DFT results

According to PET-OMat-S (machine-learned potential), AlAuSc (P-62c) (-1.6% biaxial strain in the (10-10) plane) has an E_strained − E_unstrained of 4.819 meV atom⁻¹ and a mean in-plane stress (negative in compression) of -2.745 GPa. According to MACE-MPA-0 (machine-learned potential), SbAl4PAs4 (Imm2) has a lowest zone-centre optic mode frequency (negative when imaginary) of 18.64 cm^-1. At the r²SCAN level, GaRbAsH (P6_3mc) shows an enthalpy of formation of -0.49 eV atom⁻¹. According to PBEsol+D3, HgRb2Cs2Sb2 (R-3m) (+2% biaxial strain in the (0001) plane) has an electron effective mass m* of 0.27 m_0.